{"compound": "Al1 Hf1 O6 Sr2", "space_group": "Fm-3m, no. 225", "system": "neutral Hf vacancy defect, 40-atom supercell", "method": "r2SCAN", "density of electronic states g(E) within roughly 0.4 eV on either side of the Fermi level [states/eV per atom]": 0.808}
{"compound": "Hf4N5", "space_group": "I4/m", "system": "neutral N vacancy (5-fold site), 36-atom cell", "method": "r2SCAN+SOC", "density of electronic states g(E) within roughly 0.4 eV on either side of the Fermi level [states/eV per atom]": 0.202}
{"compound": "Ca3ZnAl3Ge2", "space_group": "P-62m", "method": "optB86b-vdW", "density of electronic states g(E) within roughly 0.4 eV on either side of the Fermi level [states/eV per atom]": 0.321}
{"compound": "Al1 Ba1 Ge1", "space_group": "P63/mmc, no. 194", "system": "Ba-site Rb (site 1 of 2), on 1 of 16 sublattice sites", "method": "r2SCAN", "density of electronic states g(E) within roughly 0.4 eV on either side of the Fermi level [states/eV per atom]": 0.442}
{"compound": "hexagonal Ta2N", "space_group": "P-31m, no. 162", "system": "Ta-site Ge, 16.7% Ge-doped", "method": "r2SCAN+SOC", "density of electronic states g(E) within roughly 0.4 eV on either side of the Fermi level [states/eV per atom]": 0.346}
{"compound": "Pt2 Si3", "space_group": "P63/mmc, no. 194", "method": "r2SCAN+rVV10", "density of electronic states g(E) within roughly 0.4 eV on either side of the Fermi level [states/eV per atom]": 0.245}
{"compound": "Hf3 S2 Se1 Te3", "space_group": "Cm, no. 8", "system": "neutral Te antisite on the S site (site 2 of 2), 27-atom supercell", "method": "MS0", "density of electronic states g(E) within roughly 0.4 eV on either side of the Fermi level [states/eV per atom]": 0.163}
{"compound": "Ge4 Rh6 Zr1", "space_group": "P-6m2, no. 187", "method": "PBEsol", "density of electronic states g(E) within roughly 0.4 eV on either side of the Fermi level [states/eV per atom]": 0.471, "Voigt–Reuss–Hill shear modulus [GPa]": 80.50, "VRH-averaged elastic modulus E [GPa]": 214.9, "elastic constant C11 [GPa]": 319.4, "elastic constant C12 [GPa]": 155.7, "elastic constant C13 [GPa]": 178.1}
{"compound": "Au7AgIn2Sn2", "space_group": "C2/m", "system": "Bi substituting for Sn, 1 in 4", "method": "AM05", "remark": "doubtful", "density of electronic states g(E) within roughly 0.4 eV on either side of the Fermi level [states/eV per atom]": 0.354}
{"compound": "Co2 Pt1 Te4", "space_group": "I41/amd, no. 141", "system": "Te-site Se, on 1 of 16 sublattice sites", "method": "PBEsol", "density of electronic states g(E) within roughly 0.4 eV on either side of the Fermi level [states/eV per atom]": 0.433}
{"compound": "Al5 Mo1 Rh1 W1", "space_group": "P4/mmm, no. 123", "system": "Al-site Zn (next to 6 Al, 2 Mo, 2 Rh and 2 W), on 1 of 20 sublattice sites", "method": "r2SCAN+SOC", "density of electronic states g(E) within roughly 0.4 eV on either side of the Fermi level [states/eV per atom]": 0.604}
{"compound": "Nb1 O6 Ta2", "space_group": "P42/mnm, no. 136", "system": "Nb-site Fe, on 1 of 4 sublattice sites", "method": "HSE06", "remark": "doubtful: the cells may be in different spin or electronic states, so their differences needn't come from the stated change", "density of electronic states g(E) within roughly 0.4 eV on either side of the Fermi level [states/eV per atom]": 0.043}